Within r²SCAN, the CuGeAsTe (0001) surface (R3m, #160) (slab: large) is found to have an energy of adsorption of COOH (r²SCAN meta-GGA) of -0.54 eV, an energy of adsorption of HCOO (r²SCAN meta-GGA) of -1.52 eV and a r2SCAN adsorption energy difference (COOH minus HCOO) of 0.98 eV. The (112) surface of Mn3Fe3Ga2 (P-4m2) (slab: large) was studied in r²SCAN, where its energy of adsorption of COOH (r²SCAN meta-GGA) equals -1.61 eV, its energy of adsorption of HCOO (r²SCAN meta-GGA) equals -2.35 eV and its r2SCAN adsorption energy difference (COOH minus HCOO) equals 0.735 eV. Within r²SCAN, the (10-12) surface of Zr2Fe3Si (P63/mmc) (slab: large) is found to have an energy of adsorption of COOH (r²SCAN meta-GGA) of -2.60 eV, an energy of adsorption of HCOO (r²SCAN meta-GGA) of -4.09 eV and a r2SCAN adsorption energy difference (COOH minus HCOO) of 1.484 eV. Within r²SCAN, the Fe6CoGe (112) surface (P4/mmm, #123) (slab: large) is found to have an energy of adsorption of COOH (r²SCAN meta-GGA) of -1.88 eV, an energy of adsorption of HCOO (r²SCAN meta-GGA) of -2.24 eV and a r2SCAN adsorption energy difference (COOH minus HCOO) of 0.361 eV. the mu-phase Ta7Fe6 (0001) surface was studied in r²SCAN, where its energy of adsorption of COOH (r²SCAN meta-GGA) equals -2.95 eV, its energy of adsorption of HCOO (r²SCAN meta-GGA) equals -4.16 eV and its r2SCAN adsorption energy difference (COOH minus HCOO) equals 1.213 eV. Within r²SCAN, the Zr2Fe3Ge (0001) surface (P63/mmc, #194) is found to have an energy of adsorption of COOH (r²SCAN meta-GGA) of -2.26 eV. the μ-W6Fe7 (0001) surface was studied in r²SCAN, where its energy of adsorption of COOH (r²SCAN meta-GGA) equals -2.47 eV, its energy of adsorption of HCOO (r²SCAN meta-GGA) equals -2.86 eV and its r2SCAN adsorption energy difference (COOH minus HCOO) equals 0.384 eV. Within r²SCAN, the YFe2Co2B (001) surface (Cmmm, #65) (slab: large) is found to have an energy of adsorption of COOH (r²SCAN meta-GGA) of -2.58 eV, an energy of adsorption of HCOO (r²SCAN meta-GGA) of -3.29 eV and a r2SCAN adsorption energy difference (COOH minus HCOO) of 0.71 eV.